First-principles data

CsCdAs (P4/nmm, no. 129) by r2SCAN meta-GGA => lowest ω_opt(Γ) (< 0 if imaginary) 52.57 cm⁻¹
rocksalt YN, +1.5% [001] uniaxial strain by GGA-PBEsol => lowest ω_opt(Γ) (< 0 if imaginary) 109.6 cm⁻¹
Ge2SiN4 (Fd-3m) by r2SCAN meta-GGA => lowest ω_opt(Γ) (< 0 if imaginary) 150.3 cm⁻¹, orientation-averaged phonon thermal conductivity at 300 K 51.97 W/mK, Tr(κ_L)/3 at 300 K with zero isotopic mass variance 55.49 W/mK
CoNiTe2O2 (P4mm), +2.4% biaxial strain in the (001) plane, other dimensions held by r2SCAN meta-GGA (remark: doubtful) => lowest ω_opt(Γ) (< 0 if imaginary) -346.7 cm⁻¹